Computed values

1. monoclinic Al6AsSb5 in C2, No. 5, (100) surface, d_slab = 6.4 Å: mBEEF IP 5.53 eV
2. orthorhombic Sn2Ge3C in Imm2, No. 44, (100) surface, d_slab = 9.7 Å: HSE06 IP 4.64 eV